Calculated properties

Compound  Space group  Theory  Result
CsTl₂AlF₆  R3̄m  r²SCAN  field gradient Vzz (Al) 0.29 ×10²¹ V/m²; field gradient's asymmetry (Al) 0.00; quadrupole coupling size (Al) 1.03 MHz; highest NQR line (Al) 0.309 MHz; field gradient Vzz (F) 5.02 ×10²¹ V/m²; field gradient's asymmetry (F) 0.06
Y₃Ag₃SnSe₈  R3̄m  r2SCAN+rVV10  mean Bader charge (Ag) 0.44 e; mean Bader charge (Y) 1.96 e; mean Bader charge (Sn) 1.38 e; mean Bader charge (Se) -1.07 e
KPbRhCl6  P-31c  r2SCAN+rVV10  volume 28.3 Å³ per atom
YAuO₂  P6₃/mmc  r²SCAN  mean Bader basin volume (Y) 12.7 Å³; mean Bader basin volume (Au) 25.8 Å³; mean Bader basin volume (O) 13.7 Å³